HLE17 predicts that CdSrSbH [P3m1, #156] (in the SrZnSbH lattice) has a calculated energy gap of 1.63 eV.
RS-DDH predicts that MgSbS<sub>2</sub>Br [C2/m, #12] has a calculated energy gap of 2.77 eV.
DFT-HSE06 predicts that Na<sub>4</sub>K<sub>3</sub>RbS<sub>4</sub> [I4mm, #107] (+5.4% [100]/[001] shear strain) has a calculated energy gap of 3.48 eV.
M11 gives Li<sub>2</sub>RbCsBrCl<sub>3</sub> [Cm, #8] a calculated energy gap of 10.24 eV.
r2SCAN+rVV10 gives Ge<sub>3</sub>Sb<sub>2</sub>S<sub>6</sub> [R3m, #160] a calculated energy gap of 0.00 eV.
DD-r2SCANH predicts that zinc blende MgSe (biaxially strained by -0.8% in the (001) plane) has a calculated energy gap of 4.48 eV. When unstrained MgSe (zinc blende, F-43m) is measured, the band gap is 4.05 eV (300 K).
HISS gives LaRuGe [P4/nmm] a calculated energy gap of 0.00 eV.
DFT-HSE06 gives InAl2 [R-3m] a calculated energy gap of 0.00 eV.
DFT-r2SCAN gives Mn3Pt2 [P4/mmm] (remark: not the ground state) a calculated energy gap of 0.00 eV.
DFT (LDA) predicts that NiPt<sub>2</sub>Ru<sub>3</sub> [P4/mmm, #123] (biaxially strained by +1.5% in the (100) plane) has a calculated energy gap of 0.00 eV.
DFT (LDA) gives Ga<sub>2</sub>Mg<sub>2</sub>BaLi<sub>2</sub> [R-3m, #166] (in the Li<sub>2</sub>BaMg<sub>2</sub>Si<sub>2</sub> lattice) a calculated energy gap of 0.00 eV.
DFT-HSE06 predicts that BeMgGe<sub>2</sub>AsP<sub>3</sub> [P1, #1] has a calculated energy gap of 1.69 eV.